Calculated properties

Q: What does DFT-r2SCAN give for Al11IrMg17 [Cm]?
A: The Ir 5d electron count per atom (filled states) is 8.5, the occupied Ir 5d band center relative to the Fermi level is -2.84 eV, the Al 3p electron count per atom (filled states) is 3.1 and the occupied Al 3p band center relative to the Fermi level is -3.20 eV.

Task: estimate the DFT-r2SCAN result for ErNiP [P6_3/mmc].
Answer: reflectance at a wavelength of 450 nm 31 %, reflectance at a wavelength of 550 nm 43 %, reflectance at a wavelength of 633 nm 54 % and reflectance at a wavelength of 650 nm 53 %

Q: What does r2SCAN+U+rVV10 give for Br6MgMn [P-31m]?
A: The average electron effective mass is 2.60 mₑ.

Task: estimate the DFT-r2SCAN result for CaCo4Ge2Sn4 [I-42m].
Answer: shear modulus of elasticity 60.1 GPa, tensile modulus 154 GPa, Poisson's ratio (μ) 0.28, theoretical density 7.77 g/cc, bulk modulus 114 GPa and AU 0.97

Q: What does DFT-r2SCAN give for Sr3ScIn4 [P4/mmm]?
A: The real part ε1 of the complex permittivity for 633 nm light is -6.1 and the Im(ε) at 633 nm is 15.

Task: estimate the r2SCAN+rVV10 result for Fr6At2Br3 [C2/m].
Answer: At 6p electron count per atom (filled states) 5.7, occupied At 6p band center relative to the Fermi level -3.74 eV, Br 4p electron count per atom (filled states) 5.8 and occupied Br 4p band center relative to the Fermi level -4.54 eV

Q: What does r2SCAN+U give for Co4Cu3O12 [Im-3] (remark: One compound that might be among its lowest competing phases, Cu5Co19O32 (structure by analogy, space group R3m, with 56 atoms in its primitive cell), went uncalculated, so the energy above the hull may be too low)?
A: The energy above hull (E_hull) is 146 meV atom⁻¹.

Task: estimate the r2SCAN+rVV10 shifted to the HSE06 gap result for CdISb [P2_1/m].
Answer: refractive index n for 589 nm light polarised at 27° to the c axis 2.98, refractive index along the b axis at 589 nm 3.08 and n (λ = 589 nm, E at 17° to a) 3.15

Task: estimate the r2SCAN+rVV10 result for AgBa2S5Zr [Cmc2_1].
Answer: Ag 4d PDOS at EF (states/eV/Ag atom) 0.46, Ba 5d PDOS at EF (states/eV/Ba atom) 0.050, Zr 4d PDOS at EF (states/eV/Zr atom) 0.064 and S 3p PDOS at EF (states/eV/S atom) 0.41

Task: estimate the GW (G0W0@r2SCAN) result for HoRbS2 [R-3m] (remark: 4f levels left out).
Answer: calculated minimum direct energy gap 4.79 eV, quasiparticle weight at the valence band maximum 0.78 and quasiparticle renormalization factor Z at the CBM 0.82

Task: estimate the DFT-r2SCAN result for Na3CaB5O10 [P-1].
Answer: volume 11.6 Å3/atom

Task: estimate the r2SCAN+rVV10 result for FrZnAmTe3 [Cmcm].
Answer: electric field gradient Vzz at Fr 9.54 ×10²¹ V/m², (Vxx − Vyy)/Vzz at the Fr site 0.56, electric field gradient Vzz at Zn -2.65 ×10²¹ V/m², (Vxx − Vyy)/Vzz at the Zn site 0.31, size of the Zn NMR quadrupolar coupling CQ 7.83 MHz and max. NQR freq. (Zn) 2.31 MHz